We ran GGA-PBE on Fe2CoNi (Cm) (at 5 GPa) and found that its N(E) within ~0.2 eV of EF is 0.900 states/eV per atom, its mean carrier speed at the Fermi energy is 2.637 10⁵ m/s, its spin polarisation of the electronic states near the Fermi level is -58.53 % and its maximum local spin moment is 2.549 μB.
We ran r2SCAN+SOC on nickel monoaluminide (NiAl) (P213) (on the lattice of PtAl) and found that its N(E) within ~0.2 eV of EF is 0.354 states/eV per atom.
We ran SCAN on MnRu2Si (Fm-3m) (on the lattice of MnCo2Si) and found that its N(E) within ~0.2 eV of EF is 0.447 states/eV per atom, its mean carrier speed at the Fermi energy is 3.684 10⁵ m/s, its spin polarisation of the electronic states near the Fermi level is 96.42 % and its maximum local spin moment is 2.868 μB.
When ordered Sn0.5Si1.5GeC (Cm) (+1% biaxial strain in the (001) plane) is calculated with GGA-PBE, the N(E) within ~0.2 eV of EF is 0.060 states/eV per atom, the strain energy per atom is 1.699 meV per atom and the mean in-plane normal stress in the tension-positive convention is 1.717 GPa.
When LaTiO2Te (P4/mmm) is calculated with WC, the N(E) within ~0.2 eV of EF is 0.437 states/eV per atom.
When PdCuAuAl (F-43m) (at 5 GPa) is calculated with r²SCAN, the N(E) within ~0.2 eV of EF is 0.293 states/eV per atom and the mean carrier speed at the Fermi energy is 11.84 10⁵ m/s.
We ran GGA-PBE on Cd2Bi (P6/mmm) (remark: doubtful) and found that its N(E) within ~0.2 eV of EF is 0.535 states/eV per atom and its mean carrier speed at the Fermi energy is 8.569 10⁵ m/s.
We ran PBE+D3(BJ) on TiSeS (P-3m1) and found that its N(E) within ~0.2 eV of EF is 0.275 states/eV per atom.
When LuRh2InBi (I4mm) is calculated with r²SCAN, the N(E) within ~0.2 eV of EF is 0.397 states/eV per atom.
When B2 TiRu (Pm-3m) (+0.8% biaxial strain in the (110) plane) is calculated with GGA-PBEsol, the N(E) within ~0.2 eV of EF is 0.268 states/eV per atom, the mean carrier speed at the Fermi energy is 6.559 10⁵ m/s, the strain energy per atom is 2.133 meV per atom and the mean in-plane normal stress in the tension-positive convention is 2.955 GPa.
When AuAg2In3 (Amm2) is calculated with GGA-PBE, the N(E) within ~0.2 eV of EF is 0.293 states/eV per atom.
When zinc-blende Sn0.5Ge0.5 is calculated with SCAN (remark: doubtful), the N(E) within ~0.2 eV of EF is 0.033 states/eV per atom.
We ran GGA-PBEsol on FeHI (P63/mmc) (remark: not the ground state) and found that its N(E) within ~0.2 eV of EF is 0.900 states/eV per atom, its spin polarisation of the electronic states near the Fermi level is -77.44 % and its maximum local spin moment is 2.502 μB.
When HfMoCo4 (F-43m) is calculated with GGA-PBE, the N(E) within ~0.2 eV of EF is 1.721 states/eV per atom.
When Ti3NiSi4 (Pm) is calculated with GGA-PBEsol, the N(E) within ~0.2 eV of EF is 0.487 states/eV per atom.
When zirconium(IV) telluride (ZrTe2) (P-3m1) (+3% biaxial strain in the (0001) plane) is calculated with LDA, the N(E) within ~0.2 eV of EF is 0.281 states/eV per atom, the mean carrier speed at the Fermi energy is 4.384 10⁵ m/s, the strain energy per atom is 13.90 meV per atom and the mean in-plane normal stress in the tension-positive convention is 2.545 GPa.
We ran GGA-PBEsol on AgAl (Cmmm) and found that its N(E) within ~0.2 eV of EF is 0.269 states/eV per atom and its mean carrier speed at the Fermi energy is 10.51 10⁵ m/s.
When body-centered cubic wolfram is calculated with PW91, the N(E) within ~0.2 eV of EF is 0.474 states/eV per atom and the mean carrier speed at the Fermi energy is 8.032 10⁵ m/s.
When TiTa2 (P-3m1) is calculated with GGA-PBE, the N(E) within ~0.2 eV of EF is 1.699 states/eV per atom.
When HfMoN2 (P-6m2) is calculated with WC, the N(E) within ~0.2 eV of EF is 0.606 states/eV per atom.
When HfPb (Pm-3m) is calculated with GGA-PBE, the N(E) within ~0.2 eV of EF is 1.292 states/eV per atom and the mean carrier speed at the Fermi energy is 3.277 10⁵ m/s.
We ran r²SCAN on C54 titanium disilicide (Fddd) and found that its N(E) within ~0.2 eV of EF is 0.328 states/eV per atom.
When NiCu (Pm-3m) is calculated with GGA-PBEsol (remark: doubtful), the N(E) within ~0.2 eV of EF is 1.229 states/eV per atom, the spin polarisation of the electronic states near the Fermi level is -36.14 %, the Hill Young's modulus EH is 122.5 GPa, the C11 is 195.6 GPa, the C12 is 192.1 GPa and the Poisson's ratio (Voigt–Reuss–Hill average) is 0.394. In experiments on Cu0.5Ni0.5 (alloy, Fm-3m), the Young's modulus is 200 GPa (film, homogeneous annealed foil, (111) texture, in-plane, microtensile test).
We ran SCAN on CoNiCu (I4mm) and found that its N(E) within ~0.2 eV of EF is 0.674 states/eV per atom, its mean carrier speed at the Fermi energy is 3.956 10⁵ m/s, its spin polarisation of the electronic states near the Fermi level is -60.58 % and its maximum local spin moment is 1.926 μB.